Simulation summary

crystal & symmetry & method & remark & result \\
\hline
hexagonal NbTa4N5 & P-6m2, #187 & SevenNet-l3i5 (machine-learned potential) & - & elastic constant C44 187.4 GPa; ν_H 0.254; polycrystalline P-wave velocity 6.640 km s⁻¹; polycrystalline transverse sound velocity 3.813 km s⁻¹; Debye characteristic temperature from elastic data 567.4 K \\
PtS-type platinous oxide & - & PET-OMAD-S (machine-learned potential) & - & elastic constant C44 42.31 GPa; ν_H 0.408; polycrystalline P-wave velocity 4.282 km s⁻¹; polycrystalline transverse sound velocity 1.691 km s⁻¹; Debye characteristic temperature from elastic data 244.7 K \\
cubic Zn2NiHf & F-43m, #216 & HSE06 & - & elastic constant C44 70.55 GPa; ν_H 0.349; polycrystalline P-wave velocity 4.288 km s⁻¹; polycrystalline transverse sound velocity 2.066 km s⁻¹; Debye characteristic temperature from elastic data 282.1 K \\
tetragonal hafnium(IV) silicate & I41/amd, #141 & GGA-PBEsol & - & elastic constant C44 112.2 GPa; ν_H 0.296; polycrystalline P-wave velocity 7.394 km s⁻¹; polycrystalline transverse sound velocity 3.981 km s⁻¹; Debye characteristic temperature from elastic data 600.7 K \\
trigonal Sn2Ca & P-3m1, #164 & GGA-PBEsol & - & elastic constant C44 26.58 GPa; ν_H 0.298; polycrystalline P-wave velocity 3.519 km s⁻¹; polycrystalline transverse sound velocity 1.888 km s⁻¹; Debye characteristic temperature from elastic data 203.4 K \\
rhombohedral Zn3Cd3MgTe7 & R3m, #160 & PET-OMat-S (machine-learned potential) & - & elastic constant C44 13.64 GPa; ν_H 0.318; polycrystalline P-wave velocity 3.323 km s⁻¹; polycrystalline transverse sound velocity 1.718 km s⁻¹; Debye characteristic temperature from elastic data 178.3 K \\
tetragonal ZnRb2SiTe4 & I-42m, #121 & PET-OMAD-S (machine-learned potential) & - & elastic constant C44 9.37 GPa; ν_H 0.252; polycrystalline P-wave velocity 2.644 km s⁻¹; polycrystalline transverse sound velocity 1.522 km s⁻¹; Debye characteristic temperature from elastic data 157.8 K \\
Co2NiMgN & P4/mmm & PET-OMat-S (machine-learned potential) & - & elastic constant C44 64.26 GPa; ν_H 0.280; polycrystalline P-wave velocity 6.349 km s⁻¹; polycrystalline transverse sound velocity 3.509 km s⁻¹; Debye characteristic temperature from elastic data 523.8 K \\
rhombohedral BAl4PSb4 & R3m, #160 & MACE-MPA-0 (machine-learned potential) & - & elastic constant C44 24.55 GPa; ν_H 0.318; empirical Vickers hardness estimate 3.933 GPa; polycrystalline P-wave velocity 4.851 km s⁻¹; polycrystalline transverse sound velocity 2.507 km s⁻¹; Debye characteristic temperature from elastic data 283.8 K \\
rhombohedral Zn2Mg3Se2Te3 & R3m, #160 & PET-OMat-S (machine-learned potential) & - & elastic constant C44 12.98 GPa; ν_H 0.326; polycrystalline P-wave velocity 3.812 km s⁻¹; polycrystalline transverse sound velocity 1.937 km s⁻¹; Debye characteristic temperature from elastic data 208.7 K \\
cubic AlCuPtNb & F-43m, #216 & r²SCAN & - & elastic constant C44 69.12 GPa; ν_H 0.417 \\
Sc3VP4 & P3m1 & PET-OMat-S (machine-learned potential) & - & elastic constant C44 90.40 GPa; ν_H 0.243; polycrystalline P-wave velocity 7.144 km s⁻¹; polycrystalline transverse sound velocity 4.162 km s⁻¹; Debye characteristic temperature from elastic data 528.9 K \\
tetragonal GaAuHf4 & I422, #97 & PET-MAD-S 1.6 (machine-learned potential) & - & elastic constant C44 83.11 GPa; ν_H 0.277; polycrystalline P-wave velocity 3.836 km s⁻¹; polycrystalline transverse sound velocity 2.131 km s⁻¹; Debye characteristic temperature from elastic data 260.1 K \\
tetragonal NiMo & P4/mmm, #123 & PET-OMat-S (machine-learned potential) & - & elastic constant C44 147.7 GPa; ν_H 0.327; polycrystalline P-wave velocity 5.964 km s⁻¹; polycrystalline transverse sound velocity 3.022 km s⁻¹; Debye characteristic temperature from elastic data 427.6 K \\
hexagonal WHfCS & P-6m2, #187 & PET-MAD-S 1.6 (machine-learned potential) & - & elastic constant C44 107.6 GPa; ν_H 0.291; polycrystalline P-wave velocity 4.827 km s⁻¹; polycrystalline transverse sound velocity 2.622 km s⁻¹; Debye characteristic temperature from elastic data 362.1 K \\
tetragonal Ag3CaGe & P4mm, #99 & PET-OMat-S (machine-learned potential) & - & elastic constant C44 25.34 GPa; ν_H 0.363; polycrystalline P-wave velocity 3.486 km s⁻¹; polycrystalline transverse sound velocity 1.615 km s⁻¹; Debye characteristic temperature from elastic data 194.2 K \\
tetragonal NiZrTi2 & P4/mmm, #123 & PET-OMat-S (machine-learned potential) & - & elastic constant C44 61.71 GPa; ν_H 0.324; polycrystalline P-wave velocity 5.390 km s⁻¹; polycrystalline transverse sound velocity 2.750 km s⁻¹; Debye characteristic temperature from elastic data 359.0 K \\
trigonal HfLi2I6 & P-31m, #162 & PET-OMAD-S+D3(BJ) (machine-learned potential) & - & elastic constant C44 11.11 GPa; ν_H 0.221 \\
tetragonal Mo5Ta2Ti & I4/mmm, #139 & GGA-PBEsol & - & elastic constant C44 61.36 GPa; ν_H 0.351; polycrystalline P-wave velocity 5.435 km s⁻¹; polycrystalline transverse sound velocity 2.604 km s⁻¹; Debye characteristic temperature from elastic data 347.4 K \\
tetragonal GaMoTi2 & P4/mmm, #123 & PET-OMat-S (machine-learned potential) & - & elastic constant C44 53.75 GPa; ν_H 0.313; polycrystalline P-wave velocity 5.578 km s⁻¹; polycrystalline transverse sound velocity 2.912 km s⁻¹; Debye characteristic temperature from elastic data 385.4 K \\
tetragonal NiYP2 & I-4m2, #119 & SevenNet-0 (machine-learned potential) & - & elastic constant C44 44.25 GPa; ν_H 0.335; polycrystalline P-wave velocity 5.722 km s⁻¹; polycrystalline transverse sound velocity 2.851 km s⁻¹; Debye characteristic temperature from elastic data 370.9 K \\
tetragonal SnCa2SrO & P4/mmm, #123 & HSE06 & - & elastic constant C44 45.38 GPa; ν_H 0.174; polycrystalline P-wave velocity 5.253 km s⁻¹; polycrystalline transverse sound velocity 3.301 km s⁻¹; Debye characteristic temperature from elastic data 374.3 K \\
MgHg2S3 & P3m1 & PET-OMAD-S (machine-learned potential) & - & elastic constant C44 12.73 GPa; ν_H 0.386; polycrystalline P-wave velocity 3.605 km s⁻¹; polycrystalline transverse sound velocity 1.555 km s⁻¹; Debye characteristic temperature from elastic data 180.4 K \\
CuAgZn2 & Fm-3m & HSE06 & - & elastic constant C44 65.51 GPa; ν_H 0.369 \\
hexagonal ZnHgSe2 & P63mc, #186 & PET-OMAD-S (machine-learned potential) & - & elastic constant C44 18.31 GPa; ν_H 0.340; polycrystalline P-wave velocity 3.434 km s⁻¹; polycrystalline transverse sound velocity 1.693 km s⁻¹; Debye characteristic temperature from elastic data 192.4 K \\
hexagonal Ca3BAsO3 & P63/mmc, #194 & PET-OMAD-S+D3(BJ) (machine-learned potential) & - & elastic constant C44 38.97 GPa; ν_H 0.211; polycrystalline P-wave velocity 6.440 km s⁻¹; polycrystalline transverse sound velocity 3.899 km s⁻¹; Debye characteristic temperature from elastic data 509.9 K \\
cubic La2BaO4 & Fd-3m, #227 & GGA-PBEsol & - & elastic constant C44 37.44 GPa; ν_H 0.364; polycrystalline P-wave velocity 4.832 km s⁻¹; polycrystalline transverse sound velocity 2.231 km s⁻¹; Debye characteristic temperature from elastic data 275.4 K \\
rhombohedral ThLiNSe & R-3m, #166 & MACE-MPA-0+D3(BJ) (machine-learned potential) & - & elastic constant C44 46.02 GPa; ν_H 0.281; polycrystalline P-wave velocity 4.562 km s⁻¹; polycrystalline transverse sound velocity 2.520 km s⁻¹; Debye characteristic temperature from elastic data 314.6 K \\
rhombohedral RaNa4P2 & R-3m, #166 & PET-MAD-S 1.6+D3(BJ) (machine-learned potential) & - & elastic constant C44 18.08 GPa; ν_H 0.221; polycrystalline P-wave velocity 4.229 km s⁻¹; polycrystalline transverse sound velocity 2.531 km s⁻¹; Debye characteristic temperature from elastic data 282.8 K \\
tetragonal SnMgNa2Se4 & I-4, #82 & MACE-MPA-0 (machine-learned potential) & doubtful: it relaxed to a cell whose proportions differ from the given one's by over 8% & elastic constant C44 12.22 GPa; ν_H 0.372; polycrystalline P-wave velocity 3.152 km s⁻¹; polycrystalline transverse sound velocity 1.421 km s⁻¹; Debye characteristic temperature from elastic data 152.5 K \\
rhombohedral Al2NP & R3m, #160 & GGA-PBEsol & - & elastic constant C44 48.30 GPa; ν_H 0.296; empirical Vickers hardness estimate 8.007 GPa; polycrystalline P-wave velocity 8.159 km s⁻¹; polycrystalline transverse sound velocity 4.392 km s⁻¹; Debye characteristic temperature from elastic data 592.7 K \\
Ga4GeBi2Se & I-42m & SevenNet-0 (machine-learned potential) & - & elastic constant C44 13.06 GPa; ν_H 0.349; polycrystalline P-wave velocity 2.859 km s⁻¹; polycrystalline transverse sound velocity 1.376 km s⁻¹; Debye characteristic temperature from elastic data 149.9 K \\